At the r²SCAN+SOC level, Sr8Cr3RuO16 [I422, No. 97] shows a Ru orbital moment for magnetization along the c axis of -0.010 μ_B and an orbital moment μL of Ru with magnetisation parallel to [1 −1 0] of -0.009 μ_B.
According to r²SCAN+SOC, Fe2Pd9Sb [P4/mmm, No. 123] has a Fe orbital moment for magnetization along the c axis of 0.064 μ_B and an orbital moment μL of Fe with magnetisation parallel to [110] of 0.064 μ_B.